Calculated properties

Compound, Symmetry, System, Method, Remark, Result
Sn-O cleavage by aqueous acetic acid in a Sn(OH)3-OSn(OH)3 cluster representing SnO2, -, "3 extra explicit H2O, [etchant] = 1 M, incoming ligand coordinates to the metal first", LC-ωPBE-D3(BJ)/SMD//B3LYP-D4, "this method missed its lab check; the metal has fewer neighbors than in many solids, so may react far more easily than its film; the metal may hold too few waters; ωB97M-V's barriers on metals are below measured ones; forms with a further bridge, which can be much lower, were left out", "Gibbs energy barrier at 25 °C (largest rise from the reactants or any minimum reached first, even off the path) 45.6 kJ/mol; log10 of the Eyring rate per bond in s⁻¹ (25 °C, 1 mol/L of etchant) 4.8"
dissociation of adsorbed N2H4 into 2 adsorbed NH2 on Ru(10-15) at an acac precoverage of 1.8 nm⁻², -, "1.69 nm² cell, acac: acetylacetonate", r²SCAN+rVV10//rev-vdW-DF2, not checked against measurements, reaction energy (each species adsorbed separately) -2.30 eV
Ge on Si's site near the interface of HfO2/SiO2 on Si(001), -, "0.7 Å into the amorphous SiO2 from interface 2, the first interface of SiO2 with HfO2, at a site bonded to 4 O", r2SCAN meta-GGA, one site in one model; includes a wider rearrangement of the stack; not converged with the cell's size; the same calculation in HSE06 missed its lab check, effective correlation energy U (charge -1) -0.90 eV
bulk CdF2 crystal, Fm-3m, etch reaction CdF2(s) + 2 NH3(g) → CdF2(NH3)2(g), r²SCAN+rVV10, -, overall reaction energy per atom removed 1.69 eV
"initially bare Si(100), with buckled dimers (p(2×2)), after adsorbing 1.7 S per nm²", -, 1.18 nm² cell, HSE06//r²SCAN+rVV10, r2SCAN+rVV10 missed its lab check on level shifts, shift of the vacuum level from the unmodified surface (against the potential deep in the slab) 0.14 eV
MoSi2, "I4/mmm, tetragonal", "Pd-for-Mo substitution, Δμi ≤ 0 and vacancy E_f ≥ 0 as the only bounds on the rich limits, no limits from other compounds", RPBE on r²SCAN geometries, not checked against measurements; may not be converged with the cell's size, "solution energy (Mo-rich, Pd from bulk Pd) 2.05 eV; solution energy (Si-rich, Pd from bulk Pd) 0.67 eV"
free-standing (001) slab of antipolar orthorhombic (Pbca) HfO2 with 6 cation layers, -, "indexed on a 10.0 × 5.2 × 5.0 Å cell, clean surfaces, 1 La substituting for Hf and 1 interstitial H per 52 Å² cell, dopants in the surface cation layer", one-shot HSE06 on r²SCAN+rVV10 orbitals and geometries, the same calculation in r2SCAN+rVV10 missed its lab check; includes a rearrangement of a face with the dopants in the middle, segregation energy from the film's middle (negative if favorable) -2.678 eV per La
"(111) surface of copper, initially bare, with 18.2 nitrogen atoms added per square nanometer", -, "recoil ejection of N from the surface, single recoil event of 6.513 eV, outermost N knocked outward at 0° to the surface normal, 4 N-Cu bonds to the substrate, 0.66 nm² supercell at 0 K", r²SCAN molecular dynamics, -, magnetic moment within the N's atomic spheres (at 76.19 fs) 1.91 μB
"initially bare diamond(100), with symmetric dimers (2×1), then modified (added F: 2.0 per nm²)", -, "recoil ejection of F from the surface, momentum imparted along the outward normal to the topmost atom, F, held to the surface by 1 F-C bond, 1.01 nm² surface cell at 0 K", PBEsol on r²SCAN geometries, the same calculation in r2SCAN missed its lab check on differences between elements' cohesive energies, frozen-atom removal energy (to take neutral F far away with every atom frozen) 5.70 eV
O vacancy in the interfacial region between HfO2 and the In-terminated InP(001) substrate, -, "0.3 Å into the amorphous HfO2 from interface 1, the upper cation-terminated (001) face of InP against HfO2, at a site bonded to 1 Hf + 2 In, Fermi level at the VBM of InP, against O2 molecules", HSE06 hybrid DFT, one site in one model; includes a wider rearrangement of the stack; not converged with the cell's size; a lower structure may be missing; not checked against measurements, formation energy (charge +2) -0.91 eV
gaseous CoCl2(py), -, name: dichloro(pyridine)cobalt, G0W0@ωB97X-D3(BJ)//ωB97X-D3(BJ), not checked against measurements, "binding energy of occupied level 31 (counted from the highest, with levels of like energy grouped) 17.4 eV; binding energy of occupied level 32 (counted from the highest, with levels of like energy grouped) 18.9 eV; binding energy of occupied level 33 (counted from the highest, with levels of like energy grouped) 21.7 eV; binding energy of occupied level 34 (counted from the highest, with levels of like energy grouped) 23.5 eV; binding energy of occupied level 35 (counted from the highest, with levels of like energy grouped) 25.4 eV; binding energy of occupied level 36 (counted from the highest, with levels of like energy grouped) 26.4 eV"
reduced-density amorphous InGaZnO4 (ρ = 5.24 g cm⁻³), -, "O atom (neighbours Zn at 2.06 Å (which has 4 O), In at 2.16 Å (5 O), In at 2.21 Å (3 O), In at 2.22 Å (5 O); 3.08 Å from the defect) at an O vacancy holding one H (charge 0; as H on metal; the missing O was bonded to 2 In and 1 Ga; nearest metals Ga at 1.9 Å, In at 2.3 Å, In at 2.4 Å, In at 2.9 Å and Ga at 3.2 Å)", LAK on r²SCAN geometries, not checked against measurements; a learned potential made the glass; this form is never the stable one in HSE06, isotropic ¹⁷O hyperfine coupling -126 MHz; principal ¹⁷O hyperfine value (smallest in size) -112 MHz; principal ¹⁷O hyperfine value (middle in size) -112 MHz; principal ¹⁷O hyperfine value (largest in size) -153 MHz